Computed values

Crystal & Symmetry & Case & Functional & Result \\
\hline
c-boron nitride & - & Cu incorporated on the B sublattice, spin-3/2 center with charge +1 and near-T$_d$ symmetry & r2SCAN on HSE06 geometries & combined contribution of all boron atoms to the net spin magnetisation -0.01 electrons; combined contribution of all copper atoms to the net spin magnetisation 0.83 electrons; combined contribution of all nitrogen atoms to the net spin magnetisation 2.18 electrons \\
MgO & Fm-3m & B on Mg's site next to Li on Mg's site, charge -1, spin 1/2, about Cs symmetry & r2SCAN on HSE06 geometries & combined contribution of all boron atoms to the net spin magnetisation 0.65 electrons; combined contribution of all lithium atoms to the net spin magnetisation 0.00 electrons; combined contribution of all magnesium atoms to the net spin magnetisation 0.06 electrons; combined contribution of all oxygen atoms to the net spin magnetisation 0.29 electrons \\